I1 Nb1 Te4 in P-1 / r2SCAN+D4 / calculated least direct gap 0.60 eV
huntite-type NdAl3(BO3)4 / r²SCAN / lattice thermal conductivity in its best direction at 300 K by the Boltzmann equation in r2SCAN 10.25 W/(m K) / free path beyond which half of the heat is carried at 300 K by the Boltzmann equation in r2SCAN 22.8 nm / mean lattice thermal conductivity with one isotope of each element at 300 K by the Boltzmann equation in r2SCAN 10.17 W/(m K) / share of the heat-carrying phonons' scattering that is by four-phonon collisions at 300 K by the Boltzmann equation in r2SCAN 7 % / lattice thermal conductivity along a at 300 K by the Boltzmann equation in r2SCAN 10.25 W/(m K) / lattice thermal conductivity along b at 300 K by the Boltzmann equation in r2SCAN 10.25 W/(m K)
TlAlO2 in R32 / DD-r2SCANH with spin-orbit coupling / excess of the least direct gap over the band gap by DD-r2SCANH 0.33 eV
ordered Ba0.25Ca0.75Hg in P4/mmm / r²SCAN / resistivity at 300 K of a square wire 8 nm wide in r2SCAN 25.4 μΩ cm
KZnP in P63/mmc / r2SCAN+rVV10 (remark: without LO-TO splitting) / top optical phonon 329 cm-1
Hg1 Rb1 Sc1 Se3 in C2/m / r2SCAN+rVV10 / density 5.11 g/cm³ / energy above competing phases 84 meV/atom / cohesive energy 3.56 eV/atom
Cs2 O5 Zr2 in C2/m, gap: G0W0 / G0W0 from r2SCAN / calculated least direct gap by G0W0, before the exciton 6.22 eV
O13 Rb2 W3 Y2 in C2/c / r²SCAN / density 4.51 g/cm³ / energy above competing phases 117 meV/atom / cohesive energy 6.24 eV/atom
Ge2 H1 K1 in P3m1 / QSGW with the vertex / band gap by QSGW with the vertex 1.50 eV / least direct gap by QSGW with the vertex 1.50 eV
SrPbS2 in R-3m / an optimally tuned hybrid (PBE-based, with a spin-orbit correction) / calculated excess of the least direct gap over the band gap, by the optimally tuned hybrid 0.00 eV
Ca2 Mg1 Tl3 in P-3m1 / GGA-PBEsol / volume 26.3 Å³/atom
F9 Rb2 Sn3 Tl1 in P3c1 / HSE / calculated band gap 4.45 eV